crystal, space group, case, functional, result
FeIr7 intermetallic, I4/mmm, "cobalt on the iron site, substitution level 1/4", PBEsol, unit-cell parameter a 5.376 Å; lattice constant c 7.608 Å; average distance from the impurity site to the 12 nearest atoms 2.687 Å; change in cell volume per atom -0.176 %
titanium palladium sulfide Ti4PdS8, I-4m2, -, PBEsol, calculated E_LUMO − E_HOMO 0.000 eV
B5P2AsSb2, C2, "bismuth on the antimony site, substitution level 1/8", r2SCAN, unit-cell parameter a 10.88 Å; unit cell dimension b 4.877 Å; lattice constant c 7.690 Å; average distance from the impurity site to the 4 nearest atoms 2.317 Å; change in cell volume per atom 0.624 %
A15 V3Ge, -, -, MS2, DOS within ~0.4 eV of E_F 1.211 states/eV per atom